Computed values

We ran r²SCAN on HSE06 geometries on a Si–Ge defect pair (Si_{Y}–Ge_{Y}) in C-type Y₂O₃ (charge +1, spin 1/2, on the Y site with 6 O at a mean 2.28 Å and the Y site with 6 O at a mean 2.28 Å, about C1 symmetry) (remark: this charge is never the stable one) and found that its total germanium spin population is 0.48 electrons, its total oxygen spin population is 0.48 electrons, its total silicon spin population is 0.00 electrons and its total yttrium spin population is 0.04 electrons.
When a vanadium interstitial defect in zinc-blende SiGe (an ordered alloy, charge 0, spin 1/2, about C3v symmetry) is calculated with DFT-HSE06 (remark: the ground state is unsure), the total germanium spin population is -0.04 electrons, the total silicon spin population is -0.21 electrons and the total vanadium spin population is 1.25 electrons.
When substitutional Mo on the Ge site (Mo_{Ge}) in rutile GeO₂ (charge 0, spin 1, about D2h symmetry) is calculated with PBEsol on HSE06 geometries, the total germanium spin population is 0.10 electrons, the total molybdenum spin population is 1.46 electrons and the total oxygen spin population is 0.44 electrons.
When N on Ge's site next to a vacancy of Ge in diamond-cubic Ge [Fd-3m] (at the measured lattice, charge -2, spin 1/2, about Cs symmetry) is calculated with PBEsol on HSE06 geometries (remark: probably depends on the cell's size; sensitive to the k-mesh), the total germanium spin population is 0.99 electrons and the total nitrogen spin population is 0.01 electrons.